| crystal | case | functional | remark | initial-state chemical shift of the O 1s binding energy from its mean in the defect-free film [eV] | initial-state O 1s core-level binding energy shift relative to the same atom in the defect-free structure [eV] |
|---|---|---|---|---|---|
| amorphous InGaZnO4 | O atom (bonded to 2 In and 1 Zn; 3.71 Å from the defect) at an O vacancy holding one H (charge +1; as H on metal; the missing O was bonded to 2 In and 1 Zn; nearest metals In at 2.0 Å, In at 2.2 Å, Zn at 2.6 Å, Ga at 3.4 Å and Ga at 3.6 Å) | DFT (r2SCAN) | not checked against measurements; a learned potential made the glass; includes a lasting rearrangement of the glass; without the cell's charged background, about 0.2 eV higher per unit of positive charge; with the core hole its sign may differ | -0.17 | 0.09 |